PBE+D3(BJ) run on LiAgCl2 in No. 166 finished: K0 = 41 GPa
DFT-LDA run on ordered AlP0.5As0.5 in No. 156 finished: V/N = 21.1 A^3/atom
SevenNet-l3i5 (machine-learned potential) run on ordered Al0.5In0.5GaO3 in No. 146 finished: lowest optical-branch frequency at the BZ center (negative for an imaginary mode) = 144.2 cm-1
PBE+D3(BJ) run on W3MoS2Te6 in Pm finished: shortest Mo nearest-neighbour distance = 2.415 Å, maximum distance from Mo to its first-shell neighbors = 2.820 Å
AM05 run on Sc2AlN3 in No. 164 finished: lowest optical-branch frequency at the BZ center (negative for an imaginary mode) = 187.1 cm-1
rVV10 run on Mn2SbPSe6 in No. 146, +2.4% equibiaxial strain in (0001), other strain components zero finished: computed band gap = 0.00 eV
SevenNet-l3i5 (machine-learned potential) run on MgH2TeO5 in No. 15 finished: K0 = 38 GPa
rev-vdW-DF2 run on ordered MgSn0.5Ge0.5O2 in No. 8, uniaxial strain ε = -2% along [100] (remark: doubtful: the result may have an error that comes from the set-up or the analysis) finished: CBM effective mass = 3.61 m0
HSEsol run on HgInSnO4 in Pmc21 finished: computed band gap = 0.00 eV
GGA-PBE run on niobium iron antimonide half-Heusler finished: K0 = 165 GPa
AM05 run on SnTe2 (tin ditelluride) in No. 227, +3% isotropic strain within the (001) plane (remark: doubtful: it includes the strain energy of another functional's geometry) finished: strain energy per atom = -1.355 meV/atom
MACE-MPA-0 (machine-learned potential) run on Ba2NbSnO6 in No. 225, at 6 GPa finished: V/N = 14.1 A^3/atom